Calculated properties

With r2SCAN+rVV10 shifted to the HSE06 gap, we obtain for trigonal CsSrYCl6 (space group P312, trigonal) an onset of direct absorption at 1 per μm of 6.96 eV, a calculated onset above band gap of 0.08 eV, an onset of direct absorption at 10 per μm of 7.06 eV, a direct absorption at 589 nm of 0.00 per μm and an efficiency of an ideal solar cell 0.5 μm thick by direct absorption of 0.0 %.

Calculations on KCdScBr6 (space group P-31c) with r2SCAN with spin–orbit coupling yield a valence spin splitting of 0.00 meV, a valence spin splitting coefficient α of 0.00 eV Å, a conduction spin splitting of 0.00 meV and a conduction spin splitting coefficient α of 0.00 eV Å.